DFT results

formula & space group & system & method & remark & result & measured \\
\hline
monoclinic WCuBa$_{2}$O$_{6}$ & C2/m, No. 12 & temperature: 300 & Boltzmann equation in the hybrid HSE06 & without scattering by spins & mean lattice thermal conductivity in HSE06 at 300 K 1.68 W/(m K); lattice thermal conductivity in its worst direction at 300 K by the Boltzmann equation in HSE06 1.48 W/(m K); ratio of the best direction's lattice thermal conductivity to the worst's at 300 K by the Boltzmann equation in HSE06 1.26 & - \\
orthorhombic CuRbTeSe$_{3}$ & P2$_{1}$2$_{1}$2$_{1}$, No. 19 & temperature: 300 & Boltzmann equation in the hybrid HSE06 & - & mean lattice thermal conductivity in HSE06 at 300 K 0.35 W/(m K); lattice thermal conductivity in its worst direction at 300 K by the Boltzmann equation in HSE06 0.16 W/(m K); ratio of the best direction's lattice thermal conductivity to the worst's at 300 K by the Boltzmann equation in HSE06 3.76; mean width of the phonons, as a share of their frequency, at 300 K by the Boltzmann equation in HSE06 7.20 %; share of the lattice thermal conductivity that is tunnelling between modes at 300 K by the Boltzmann equation in HSE06 33.12 % & - \\
GaCrF6 & R-3 & temperature: 300 & Boltzmann equation in the hybrid HSE06 & without scattering by spins & mean lattice thermal conductivity in HSE06 at 300 K 8.7 W/(m K); lattice thermal conductivity in its worst direction at 300 K by the Boltzmann equation in HSE06 7.52 W/(m K); ratio of the best direction's lattice thermal conductivity to the worst's at 300 K by the Boltzmann equation in HSE06 1.48 & - \\
Mg12S23 & P3 & temperature: 300 & Boltzmann equation in the hybrid HSE06 & - & mean lattice thermal conductivity in HSE06 at 300 K 1.72 W/(m K); lattice thermal conductivity in its worst direction at 300 K by the Boltzmann equation in HSE06 1.59 W/(m K); ratio of the best direction's lattice thermal conductivity to the worst's at 300 K by the Boltzmann equation in HSE06 1.12; mean width of the phonons, as a share of their frequency, at 300 K by the Boltzmann equation in HSE06 3.08 %; share of the lattice thermal conductivity that is tunnelling between modes at 300 K by the Boltzmann equation in HSE06 42.10 % & - \\
tetragonal BeCuO$_{2}$ & P4$_{2}$/mmc, No. 131 & temperature: 300 & Boltzmann equation in the hybrid HSE06 & without scattering by spins & mean lattice thermal conductivity in HSE06 at 300 K 70.8 W/(m K); lattice thermal conductivity in its worst direction at 300 K by the Boltzmann equation in HSE06 43.98 W/(m K); ratio of the best direction's lattice thermal conductivity to the worst's at 300 K by the Boltzmann equation in HSE06 1.91 & - \\
tetragonal AlBe$_{2}$CuTe$_{4}$ & I-4, No. 82 & temperature: 300 & Boltzmann equation in the hybrid HSE06 & - & mean lattice thermal conductivity in HSE06 at 300 K 17.8 W/(m K); lattice thermal conductivity in its worst direction at 300 K by the Boltzmann equation in HSE06 17.13 W/(m K); ratio of the best direction's lattice thermal conductivity to the worst's at 300 K by the Boltzmann equation in HSE06 1.06; mean width of the phonons, as a share of their frequency, at 300 K by the Boltzmann equation in HSE06 0.71 %; share of the lattice thermal conductivity that is tunnelling between modes at 300 K by the Boltzmann equation in HSE06 0.31 % & - \\
orthorhombic PtSbAs & Pca2$_{1}$, No. 29 & temperature: 300 & Boltzmann equation in the hybrid HSE06 & k-mesh untested & mean lattice thermal conductivity in HSE06 at 300 K 22.6 W/(m K); lattice thermal conductivity in its worst direction at 300 K by the Boltzmann equation in HSE06 22.10 W/(m K); ratio of the best direction's lattice thermal conductivity to the worst's at 300 K by the Boltzmann equation in HSE06 1.05 & - \\
CuAl$_{3}$SiAs$_{4}$Se & #1 & temperature: 300 & Boltzmann equation in the hybrid HSE06 & - & mean lattice thermal conductivity in HSE06 at 300 K 11.8 W/(m K); lattice thermal conductivity in its worst direction at 300 K by the Boltzmann equation in HSE06 11.46 W/(m K); ratio of the best direction's lattice thermal conductivity to the worst's at 300 K by the Boltzmann equation in HSE06 1.09; mean width of the phonons, as a share of their frequency, at 300 K by the Boltzmann equation in HSE06 0.80 %; share of the lattice thermal conductivity that is tunnelling between modes at 300 K by the Boltzmann equation in HSE06 0.77 % & - \\
tetragonal GeB$_{2}$Te & I-42d, No. 122 & temperature: 300 & Boltzmann equation in the hybrid HSE06 & - & mean lattice thermal conductivity in HSE06 at 300 K 88.7 W/(m K); lattice thermal conductivity in its worst direction at 300 K by the Boltzmann equation in HSE06 88.43 W/(m K); ratio of the best direction's lattice thermal conductivity to the worst's at 300 K by the Boltzmann equation in HSE06 1.01; mean width of the phonons, as a share of their frequency, at 300 K by the Boltzmann equation in HSE06 0.07 %; share of the lattice thermal conductivity that is tunnelling between modes at 300 K by the Boltzmann equation in HSE06 0.21 % & - \\
tetragonal AgTlS$_{2}$ & I-42d, No. 122 & temperature: 300 & Boltzmann equation in the hybrid HSE06 & - & mean lattice thermal conductivity in HSE06 at 300 K 2.24 W/(m K); lattice thermal conductivity in its worst direction at 300 K by the Boltzmann equation in HSE06 2.13 W/(m K); ratio of the best direction's lattice thermal conductivity to the worst's at 300 K by the Boltzmann equation in HSE06 1.15; mean width of the phonons, as a share of their frequency, at 300 K by the Boltzmann equation in HSE06 3.20 %; share of the lattice thermal conductivity that is tunnelling between modes at 300 K by the Boltzmann equation in HSE06 5.00 % & - \\
orthorhombic Ti$_{2}$PbO$_{5}$ & Pbam, No. 55 & temperature: 300 & Boltzmann equation in the hybrid HSE06 & - & mean lattice thermal conductivity in HSE06 at 300 K 2.14 W/(m K); lattice thermal conductivity in its worst direction at 300 K by the Boltzmann equation in HSE06 1.76 W/(m K); ratio of the best direction's lattice thermal conductivity to the worst's at 300 K by the Boltzmann equation in HSE06 1.53; mean width of the phonons, as a share of their frequency, in HSE06 at 300 K 5.1 %; share of the lattice thermal conductivity that is tunnelling between modes at 300 K by the Boltzmann equation in HSE06 39.05 % & - \\
cubic RuVLiGe & F-43m, No. 216 & temperature: 300 & Boltzmann equation in the hybrid HSE06 & - & mean lattice thermal conductivity in HSE06 at 300 K 27.1 W/(m K); lattice thermal conductivity in its worst direction at 300 K by the Boltzmann equation in HSE06 27.10 W/(m K); ratio of the best direction's lattice thermal conductivity to the worst's at 300 K by the Boltzmann equation in HSE06 1.00; mean width of the phonons, as a share of their frequency, at 300 K by the Boltzmann equation in HSE06 0.40 %; share of the lattice thermal conductivity that is tunnelling between modes at 300 K by the Boltzmann equation in HSE06 1.17 % & - \\
monoclinic GaCs$_{3}$O$_{3}$ & P2$_{1}$/c, No. 14 & temperature: 300 & Boltzmann equation in the hybrid HSE06 & - & mean lattice thermal conductivity in HSE06 at 300 K 0.50 W/(m K); lattice thermal conductivity in its worst direction at 300 K by the Boltzmann equation in HSE06 0.42 W/(m K); ratio of the best direction's lattice thermal conductivity to the worst's at 300 K by the Boltzmann equation in HSE06 1.48; mean width of the phonons, as a share of their frequency, at 300 K by the Boltzmann equation in HSE06 6.99 %; share of the lattice thermal conductivity that is tunnelling between modes at 300 K by the Boltzmann equation in HSE06 44.27 % & - \\
tetragonal ZnMg$_{2}$F$_{6}$ & P4$_{2}$/mnm, No. 136 & temperature: 300 & Boltzmann equation in the hybrid HSE06 & - & mean lattice thermal conductivity in HSE06 at 300 K 8.4 W/(m K); lattice thermal conductivity in its worst direction at 300 K by the Boltzmann equation in HSE06 7.97 W/(m K); ratio of the best direction's lattice thermal conductivity to the worst's at 300 K by the Boltzmann equation in HSE06 1.17; mean width of the phonons, as a share of their frequency, at 300 K by the Boltzmann equation in HSE06 1.96 %; share of the lattice thermal conductivity that is tunnelling between modes at 300 K by the Boltzmann equation in HSE06 8.39 % & - \\
pyrite-type stannic oxide & - & temperature: 300 & Boltzmann equation in the hybrid HSE06 & - & mean lattice thermal conductivity in HSE06 at 300 K 20.8 W/(m K); lattice thermal conductivity in its worst direction at 300 K by the Boltzmann equation in HSE06 20.83 W/(m K); ratio of the best direction's lattice thermal conductivity to the worst's at 300 K by the Boltzmann equation in HSE06 1.00; mean width of the phonons, as a share of their frequency, at 300 K by the Boltzmann equation in HSE06 1.02 %; share of the lattice thermal conductivity that is tunnelling between modes at 300 K by the Boltzmann equation in HSE06 1.75 % & SnO2 (P42/mnm): thermal conductivity 30.4 W/(m K) (328 K) \\
CsNbO3 & R-3 & temperature: 300 & Boltzmann equation in the hybrid HSE06 & - & mean lattice thermal conductivity in HSE06 at 300 K 1.96 W/(m K); lattice thermal conductivity in its worst direction at 300 K by the Boltzmann equation in HSE06 0.63 W/(m K); ratio of the best direction's lattice thermal conductivity to the worst's at 300 K by the Boltzmann equation in HSE06 4.16; mean width of the phonons, as a share of their frequency, at 300 K by the Boltzmann equation in HSE06 4.18 %; share of the lattice thermal conductivity that is tunnelling between modes at 300 K by the Boltzmann equation in HSE06 16.01 % & - \\